Simulation summary

We ran r²SCAN on Ti2Zn3Zr3 in Immm, orthorhombic and found that its imaginary part of the interband dielectric function at 0.5 eV is 42, its imaginary part of the interband dielectric function at 0.75 eV is 42, its imaginary part of the interband dielectric function at 1 eV is 38, its imaginary part of the interband dielectric function at 1.25 eV is 33, its imaginary part of the interband dielectric function at 1.5 eV is 27 and its imaginary part of the interband dielectric function at 2 eV is 22.

We ran r²SCAN on AlCLa2Y in P4/mmm, tetragonal and found that its imaginary part of the interband dielectric function at 3 eV is 11 and its imaginary part of the interband dielectric function at 5 eV is 7.7.

When CsNiS3Ta in P2_1/m, monoclinic is calculated with r²SCAN, the imaginary part of the interband dielectric function at 3 eV is 5.7 and the imaginary part of the interband dielectric function at 5 eV is 5.0.

We ran r²SCAN on NiPSc in Pnma, orthorhombic and found that its imaginary part of the interband dielectric function at 3 eV is 14 and its imaginary part of the interband dielectric function at 5 eV is 9.0.